Computed values

PBE0@PBE run on AlGa2As3 (space group Imm2, no. 44) finished: theoretical largest energy gap near the Fermi level = 2.267 eV, theoretical energy of the lowest unoccupied state relative to the highest occupied state = 2.267 eV
PBE run on HfAl4NbC6 (space group C2/m) finished: theoretical density = 5.878 g/cm^3, average nearest-neighbour interatomic distance = 2.154 Å, lattice parameter a = 5.475 Å, b = 9.064 Å, cell parameter along the c axis = 5.477 Å, β (conventional cell) = 110.2 degrees